Calculated properties

Within r²SCAN with half a core hole, an O atom (of a hydroxyl; neighbours In at 2.12 Å (which has 5 O), Zn at 2.17 Å (5 O), In at 2.37 Å (6 O); H at 0.973 Å; 0.97 Å from the defect) at interstitial H (charge +1; as a hydroxyl; nearest metals Ga at 2.6 Å, Zn at 2.7 Å, In at 2.7 Å, In at 3.0 Å and In at 3.0 Å) in amorphous InGaZnO4 (cooled at 270 K/ps) (1 eV broadening, energy scale calibrated to ZnO's measured peak) (remark: not checked against measurements; a learned potential made the glass; includes a lasting rearrangement of the glass) is found to have a σ_peak (O K-edge absorption, 1st of 3 peaks) of 0.71 Mb, an O K-edge absorption cross section at the 2nd of 3 peaks of 1.25 Mb and an absolute height of the 3rd of 3 oxygen K-edge absorption peaks of 0.64 Mb.
An O atom (neighbours Ga at 1.86 Å (which has 4 O), Zn at 1.91 Å (4 O), In at 2.11 Å (5 O)) in non-crystalline In–Ga–Zn oxide with [In]:[Ga]:[Zn] = 2:3:1 (defect-free, melt-quenched sample 7, broadened by 1 eV, energy scale aligned to the experimental peak of ZnO) was studied in r²SCAN with half a core hole (remark: not checked against measurements; a learned potential made the glass), where its σ_peak (O K-edge absorption, 1st of 3 peaks) equals 1.03 Mb, its O K-edge absorption cross section at the 2nd of 3 peaks equals 1.16 Mb and its absolute height of the 3rd of 3 oxygen K-edge absorption peaks equals 0.53 Mb.